Simulation summary

1. isolated system of one neutral lanthanum atom and one neutral hafnium atom, lowest state found, impact parameter b = 0, vs. Ecm: scalar-relativistic CCSD(T) (remark: not checked against measurements; lacks spin-orbit coupling, which matters here) r_min at 1 eV 2.044 Å, r_min at 3 eV 1.955 Å, r_min at 10 eV 1.774 Å, r_min at 30 eV 1.545 Å, r_min at 100 eV 1.259 Å, r_min at 300 eV 1.003 Å
2. isolated system of one neutral cesium atom and one neutral lanthanum atom, lowest state found, impact parameter b = 0, vs. Ecm: scalar-relativistic Hartree-Fock (remark: not checked against measurements) r_min at 1 eV 2.999 Å, r_min at 3 eV 2.573 Å, r_min at 10 eV 2.155 Å, r_min at 30 eV 1.787 Å, r_min at 100 eV 1.397 Å, r_min at 300 eV 1.053 Å
3. an isolated pair of neutral Hg and Tl atoms, lowest electronic state found, head-on collision, by centre-of-mass energy: scalar-relativistic PBE0 (remark: not checked against measurements; lacks spin-orbit coupling, which matters here) r_min at 1 eV 2.358 Å, r_min at 3 eV 2.148 Å, r_min at 10 eV 1.881 Å, r_min at 30 eV 1.623 Å, r_min at 100 eV 1.333 Å
4. an isolated pair of neutral Hf and Pt atoms, lowest electronic state found, head-on collision, by centre-of-mass energy: scalar-relativistic PBE0 (remark: not checked against measurements; lacks spin-orbit coupling, which matters here) r_min at 1 eV 1.763 Å, r_min at 3 eV 1.715 Å, r_min at 10 eV 1.604 Å, r_min at 30 eV 1.437 Å, r_min at 100 eV 1.207 Å
5. isolated system of one neutral silver atom and one neutral tellurium atom, lowest state found, impact parameter b = 0, vs. Ecm: scalar-relativistic LDA (remark: not checked against measurements) r_min at 1000 eV 0.721 Å, r_min at 3000 eV 0.522 Å
6. isolated system of one neutral krypton atom and one neutral tin atom, lowest state found, impact parameter b = 0, vs. Ecm: scalar-relativistic LDA (remark: not checked against measurements) r_min at 1 eV 2.317 Å, r_min at 3 eV 2.093 Å, r_min at 10 eV 1.799 Å, r_min at 30 eV 1.509 Å, r_min at 100 eV 1.188 Å, r_min at 300 eV 0.926 Å
7. isolated system of one neutral carbon atom and one neutral hafnium atom, lowest state found, impact parameter b = 0, vs. Ecm: scalar-relativistic MP2 (remark: not checked against measurements; lacks spin-orbit coupling, which matters here) r_min at 1 eV 1.366 Å, r_min at 3 eV 1.319 Å, r_min at 10 eV 1.204 Å, r_min at 100 eV 0.831 Å
8. an isolated pair of neutral Se and Sr atoms, lowest electronic state found, head-on collision, by centre-of-mass energy: scalar-relativistic Hartree-Fock (remark: not checked against measurements) r_min at 1000 eV 0.621 Å, r_min at 3000 eV 0.4381 Å
9. single gas-phase pair of neutral Pd atoms, lowest state found, impact parameter b = 0, vs. Ecm: scalar-relativistic r²SCAN (remark: not checked against measurements) r_min at 1 eV 1.932 Å, r_min at 3 eV 1.827 Å, r_min at 10 eV 1.642 Å, r_min at 30 eV 1.430 Å, r_min at 100 eV 1.168 Å, r_min at 300 eV 0.926 Å
10. an isolated pair of neutral Be and Mn atoms, lowest electronic state found, head-on collision, by centre-of-mass energy: scalar-relativistic PBE0 (remark: not checked against measurements) r_min at 1 eV 1.805 Å, r_min at 3 eV 1.483 Å, r_min at 10 eV 1.139 Å, r_min at 30 eV 0.892 Å, r_min at 100 eV 0.663 Å, r_min at 300 eV 0.4623 Å
11. an isolated pair of neutral B and Na atoms, lowest electronic state found, head-on collision, by centre-of-mass energy: scalar-relativistic Hartree-Fock (remark: not checked against measurements) r_min at 1000 eV 0.2344 Å, r_min at 3000 eV 0.1268 Å
12. isolated system of one neutral vanadium atom and one neutral yttrium atom, lowest state found, impact parameter b = 0, vs. Ecm: scalar-relativistic LDA (remark: not checked against measurements) r_min at 1 eV 1.654 Å, r_min at 3 eV 1.582 Å, r_min at 10 eV 1.446 Å, r_min at 30 eV 1.264 Å, r_min at 100 eV 1.025 Å, r_min at 300 eV 0.802 Å
13. isolated system of one neutral silicon atom and one neutral molybdenum atom, lowest state found, impact parameter b = 0, vs. Ecm: scalar-relativistic CCSD(T) (remark: not checked against measurements; less sure, as one determinant describes the pair poorly) r_min at 30 eV 1.276 Å
14. isolated system of one neutral gold atom and one neutral lead atom, lowest state found, impact parameter b = 0, vs. Ecm: scalar-relativistic r²SCAN (remark: not checked against measurements; lacks spin-orbit coupling, which matters here) r_min at 1 eV 2.036 Å, r_min at 3 eV 1.956 Å, r_min at 10 eV 1.796 Å, r_min at 30 eV 1.589 Å, r_min at 100 eV 1.321 Å
15. isolated system of one neutral molybdenum atom and one neutral gold atom, lowest state found, impact parameter b = 0, vs. Ecm: scalar-relativistic ωB97M-V (remark: not checked against measurements) r_min at 1000 eV 0.733 Å, r_min at 3000 eV 0.536 Å
16. isolated system of one neutral oxygen atom and one neutral manganese atom, lowest state found, impact parameter b = 0, vs. Ecm: scalar-relativistic CCSD(T) (remark: not checked against measurements) r_min at 1 eV 1.281 Å, r_min at 3 eV 1.232 Å, r_min at 10 eV 1.108 Å, r_min at 30 eV 0.934 Å, r_min at 100 eV 0.723 Å, r_min at 300 eV 0.551 Å
17. an isolated pair of neutral Kr and Rb atoms, lowest electronic state found, head-on collision, by centre-of-mass energy: scalar-relativistic r²SCAN (remark: not checked against measurements) r_min at 1 eV 2.637 Å, r_min at 3 eV 2.305 Å, r_min at 10 eV 1.927 Å, r_min at 30 eV 1.570 Å, r_min at 100 eV 1.183 Å, r_min at 300 eV 0.884 Å
18. isolated system of one neutral scandium atom and one neutral gold atom, lowest state found, impact parameter b = 0, vs. Ecm: scalar-relativistic LDA (remark: not checked against measurements) r_min at 1000 eV 0.636 Å, r_min at 3000 eV 0.4516 Å
19. isolated system of one neutral niobium atom and one neutral platinum atom, lowest state found, impact parameter b = 0, vs. Ecm: scalar-relativistic ωB97M-V (remark: not checked against measurements) r_min at 300 eV 0.956 Å, r_min at 1000 eV 0.724 Å, r_min at 3000 eV 0.530 Å
20. isolated system of one neutral nitrogen atom and one neutral selenium atom, lowest state found, impact parameter b = 0, vs. Ecm: scalar-relativistic PBE0 (remark: not checked against measurements) r_min at 1 eV 1.311 Å, r_min at 3 eV 1.266 Å, r_min at 10 eV 1.166 Å, r_min at 30 eV 1.021 Å, r_min at 100 eV 0.812 Å, r_min at 300 eV 0.591 Å
21. an isolated pair of neutral Xe and Bi atoms, lowest electronic state found, head-on collision, by centre-of-mass energy: scalar-relativistic r²SCAN (remark: not checked against measurements) r_min at 300 eV 1.070 Å, r_min at 1000 eV 0.798 Å, r_min at 3000 eV 0.583 Å
22. isolated system of one neutral hydrogen atom and one neutral germanium atom, lowest state found, impact parameter b = 0, vs. Ecm: scalar-relativistic PBE0 (remark: not checked against measurements) r_min at 1 eV 1.091 Å, r_min at 3 eV 1.018 Å, r_min at 10 eV 0.867 Å, r_min at 30 eV 0.672 Å, r_min at 100 eV 0.444 Å, r_min at 300 eV 0.2886 Å
23. an isolated pair of neutral Ne and S atoms, lowest electronic state found, head-on collision, by centre-of-mass energy: scalar-relativistic Hartree-Fock (remark: not checked against measurements) r_min at 1 eV 2.134 Å, r_min at 3 eV 1.796 Å, r_min at 10 eV 1.301 Å, r_min at 30 eV 1.023 Å, r_min at 100 eV 0.776 Å, r_min at 300 eV 0.578 Å
24. isolated system of one neutral silicon atom and one neutral mercury atom, lowest state found, impact parameter b = 0, vs. Ecm: scalar-relativistic CCSD(T) (remark: not checked against measurements) r_min at 1 eV 2.014 Å, r_min at 3 eV 1.844 Å, r_min at 10 eV 1.598 Å, r_min at 30 eV 1.343 Å, r_min at 100 eV 1.066 Å, r_min at 300 eV 0.828 Å